* BaF11FeMn3 (R3, rhombohedral): r2SCAN meta-GGA bulk modulus 33 GPa
* Al5Be11Co10 (P4/mmm, tetragonal): DFT (PBEsol) bulk modulus 185 GPa
* CuO5Si2 (Pmma, orthorhombic): r²SCAN+U bulk modulus 52 GPa
* Cr2SeTe (P-6m2, hexagonal): r2SCAN meta-GGA bulk modulus 74 GPa
* L21 AlIr2Mn: r2SCAN meta-GGA bulk modulus 237 GPa
* MoN3Nb4 (I4mm, tetragonal): r2SCAN meta-GGA bulk modulus 288 GPa
* GeNa2S3 (Cmc2_1, orthorhombic): r2SCAN meta-GGA bulk modulus 30 GPa
* AuGeP (P2_13, cubic): r²SCAN+rVV10 bulk modulus 122 GPa